defect chalcopyrite CdGa2Te4: calculated and measured properties

Lattice constant a. Calculations give 6.265 Å with PBE, 6.221 Å with r2SCAN, 6.028 Å with LDA and 6.103 Å with PBEsol. Experiment gives 6.081 Å (thiogallate type) and 6.093 Å (defect chalcopyrite, 298 K).

Lattice constant c. Calculations give 11.87 Å with r2SCAN, 11.71 Å with LDA, 12.01 Å with PBE and 11.79 Å with PBEsol. In the lab it is 11.7 Å (defect chalcopyrite, 298 K), 11.81 Å (thiogallate), 11.79 Å and 11.8 Å.